First-principles data

## monoclinic C6FI2N3O6 (C2, #5), at p = 2 GPa
optB88-vdW results
calculated smallest direct gap: 1.609 eV

## tetragonal MnCu4Hg5 (P4/mmm, #123), -2.4% equibiaxial strain in (001)
vdW-DF2 results
density of states within about 0.2 eV of the Fermi level: 0.392 states/eV per atom
spin polarisation near the Fermi level: -26.38 %
largest spin moment on one atom: 3.757 μB

## tetragonal Cu2HgSnS4 (I-42m, #121)
HSE06 results
remark: doubtful: it includes the strain energy of another functional's geometry
energy of formation: -0.4 eV per atom

## orthorhombic LaZn4Ga2 (Cmmm, #65)
r²SCAN results
energy of formation: -0.4 eV per atom

## orthorhombic Mn2SeTe (Pmmn, #59), +3% (001) biaxial strain, out-of-plane dimension fixed
PBEsol+DMFT results
remark: not the ground state
largest lasting moment of a d shell in the paramagnet: 4.477 μB
largest instantaneous moment of a d shell: 4.519 μB

## cubic MgMnF6 (Fm-3m, #225), AFM ↑↑↓↓
PBEsol results
largest spin moment on one atom: 2.312 μB
energy relative to the parallel start: -3.204 meV per Mn atom

## tetragonal MgSnS2 (P4/nmm, #129)
r²SCAN results
volume: 22 Å³ per atom

## ZrNbW4Cr2N4 (I4mm), +2.4% uniaxial strain along [001]
PET-MAD-S 1.6 (machine-learned potential) results
volume: 12 Å³ per atom

## trigonal cesium metaarsenite (CsAsO2) (P3121, #152)
r²SCAN results
remark: doubtful: the cell is unstable against strain in DFT
elastic constant C11: 4.14 GPa
elastic constant C12: 40.72 GPa
elastic constant C13: 4.11 GPa
elastic constant C33: 44.62 GPa
elastic constant C44: 10.18 GPa

## tetragonal LuPt2Al2 (P4/nmm, #129)
LAK results
density of states within about 0.2 eV of the Fermi level: 0.417 states/eV per atom

## tetragonal Ni8CuAg (P4/m, #83)
PBEsol results
density of states within about 0.2 eV of the Fermi level: 1.476 states/eV per atom
spin polarisation near the Fermi level: -74.37 %
largest spin moment on one atom: 0.565 μB

## monoclinic Ba4SiGe3 (Cm, #8), under uniaxial strain of -0.8% in the [010] direction
r²SCAN results
longest distance from Ge to its first shell of neighbours: 2.647 Å
mean transverse strain: 0.140 %

## orthorhombic BaBiCuS2Se (Cmcm, #63)
PET-OMat-S (machine-learned potential) results
remark: without LO-TO splitting
top optical phonon: 243 cm⁻¹

## orthorhombic BaCa3Se4 (Cmmm, #65), at the lattice parameters of BaCa3S4
DD-RSH-CAM results
calculated band gap: 3.0 eV

## CdSn3S3Se (R3m)
SevenNet-0 (machine-learned potential) results
energy of formation: -0.4 eV per atom

## Mg4CdZnS6 (P2/m)
PBEsol results
mean electron mass: 0.30 electron masses

## Y3Ru2Sn (P4/mmm)
PBEsol results
density of states within about 0.2 eV of the Fermi level: 0.445 states/eV per atom
shear modulus (Hill average): 35.96 GPa
Young's modulus (Hill average): 96.05 GPa
elastic constant C11: 167.3 GPa
elastic constant C12: 64.36 GPa
elastic constant C13: 81.36 GPa

## trigonal Al7InAs8 (P-3m1, #164)
PBEsol results
volume: 19 Å³ per atom

## tetragonal NbTiN (P4/nmm, #129)
BEEF-vdW results
remark: without LO-TO splitting
top optical phonon: 579 cm⁻¹

## SrZnGa2 (Cmcm)
r²SCAN results
volume: 21 Å³ per atom

## ZnGeIn2O5 (P3m1)
HSE06 results
mean electron mass: 0.25 electron masses

## β-TeO2 (Pbca), -1.6% uniaxial strain along [001]
r2SCAN+D3(BJ) results
mean electron mass: 0.51 electron masses

## tetragonal CoIrSi4 (P4/mmm, #123)
LAK results
volume: 14 Å³ per atom

## tetragonal ZrNbGa (I4/mmm, #139), under uniaxial strain of +3% in the [110] direction
LDA results
calculated band gap: 0.0 eV